DFT results

When ZrZn2Sn in P4_2/mmc is calculated with r²SCAN, the density is 7.81 g/cm³, the energy above competing phases is -21 meV/atom, the cohesive energy is 3.34 eV/atom and the states at Fermi level is 0.25 per eV per atom.

We ran r²SCAN+rVV10 on a P2_1/m HfTe3(001)/Imma Zn2SnO4(001) [spinel (100)] junction (remark: this method failed a lab check: work of separation) and found that its work of separation is 0.433 J/m².

We ran r²SCAN+rVV10 with HSE06 band edges on a Fm-3m Cu(100) contact to P-3m1 Hf2N2S(01-11) (remark: this method failed a lab check: a barrier's change between two metals on one substrate) and found that its electron barrier is 0.259 eV and its hole barrier is 1.49 eV.

When a Fm-3m Cu(110)/I-42d AgGaSe2(101) junction is calculated with r²SCAN+rVV10, the shortest distance across is 2.40 Å and the interface dipole is -0.0724 eV.

We ran r²SCAN+rVV10 with HSE06 band edges on a Fm-3m Pt(100) contact to Cm AlGa3N4(010) [wurtzite (11-20)] (remark: this method failed a lab check: a barrier's change between two metals on one substrate) and found that its electron barrier is 1.90 eV and its hole barrier is 1.84 eV.

We ran r²SCAN+rVV10 with HSE06 band edges on Fm-3m PbSe(100) on R-3m KLaS2(0001), fit 3 and found that its valence offset (film less substrate) is -0.466 eV and its conduction offset (film less substrate) is -3.60 eV.

When a P4/mmm CoPt(001)/P6_3/mmc La(0001) junction is calculated with r²SCAN+rVV10, the work of separation is 3.93 J/m², the shortest distance across is 2.71 Å and the contact potential is 1.88 eV.

We ran r²SCAN on the Si(111)/Pt2Ge interface and found that its interface energy is -1.56 J/m².

We ran r²SCAN+rVV10 on a C2/c Bi2Se3O10(100)/Fm-3m SrF2(111) junction and found that its work of separation is 0.444 J/m², its shortest distance across is 2.08 Å and its interface dipole is 1.02 eV.

When a Fd-3m C(110)/F-43m ZnSe(110) junction, coincidence cell 2 is calculated with r²SCAN+rVV10, the shortest distance across is 2.00 Å.

We ran r²SCAN+rVV10 on Cmcm HfGe2(001) on Pnna BiNbO4(010) and found that its shortest distance across is 1.88 Å and its interface dipole is 0.803 eV.

We ran r²SCAN+rVV10 on a Cmc2_1 BaMgF4(010)/Fd-3m Ge(100) junction, coincidence cell 2 and found that its work of separation is 0.388 J/m², its shortest distance across is 2.35 Å and its interface dipole is -1.09 eV.

When the Ge(111)/Mo interface is calculated with r²SCAN with HSE06 band edges, the electron barrier is 0.592 eV and the hole barrier is 0.0602 eV.

When Fm-3m KF(100) on Fm-3m MgS(100) is calculated with r²SCAN+rVV10, the work of separation is 0.548 J/m², the shortest distance across is 2.50 Å and the interface dipole is -3.43 eV.

When a Pm-3m SrTl(110) contact to P-4m2 InGaP2(100) [zincblende (110)], coincidence cell 3 is calculated with r²SCAN+rVV10 with HSE06 band edges (remark: this method failed a lab check: a barrier's change between two metals on one substrate), the electron barrier is 1.07 eV and the hole barrier is 0.708 eV.

We ran r²SCAN+rVV10 with HSE06 band edges on the R-3c TeO3(01-12)/I-42d CuInSe2(101) heterojunction and found that its valence offset (film less substrate) is -2.41 eV and its conduction offset (film less substrate) is -0.00809 eV.

When a Fm-3m RbH(100)/Fd-3m Si(110) junction, coincidence cell 2 is calculated with r²SCAN+rVV10, the work of separation is 0.228 J/m², the shortest distance across is 3.43 Å and the interface dipole is -1.61 eV.

When a P2/c ScTaO4(010)/P4_2/mnm MnF2(100) junction is calculated with r²SCAN+rVV10, the work of separation is 0.894 J/m², the shortest distance across is 2.05 Å and the interface dipole is -1.01 eV.

We ran r²SCAN+rVV10 with HSE06 band edges on the I-42d CuInS2(110)/R-3c NdAlO3(10-14) heterojunction (remark: 4f levels left out) and found that its valence offset (film less substrate) is 3.01 eV and its conduction offset (film less substrate) is -1.48 eV.

We ran r²SCAN+rVV10 on a Pnma YScO3(001)/Fm-3m K2Te(110) junction and found that its work of separation is 0.810 J/m², its shortest distance across is 2.51 Å and its interface dipole is 0.764 eV.

When a Fm-3m Pt(111) contact to R-3m B6O(0001) is calculated with r²SCAN+rVV10 with HSE06 band edges (remark: this method failed a lab check: a barrier's change between two metals on one substrate), the electron barrier is 0.814 eV and the hole barrier is 1.99 eV.

We ran r²SCAN+rVV10 with HSE06 band edges on a Cmcm YGe(001) contact to R-3m Ca2PI(0001) (remark: this method failed a lab check: a barrier's change between two metals on one substrate) and found that its electron barrier is 0.368 eV and its hole barrier is 1.96 eV.

We ran r²SCAN+rVV10 with HSE06 band edges on Au(111) on CaF2(110) (fluorite structure) and found that its electron barrier is 5.59 eV.

We ran r²SCAN+rVV10 with HSE06 band edges on the I-42d MgGeAs2(100)/Amm2 BaTiO3(100) heterojunction and found that its valence offset (film less substrate) is 2.76 eV and its conduction offset (film less substrate) is 0.762 eV.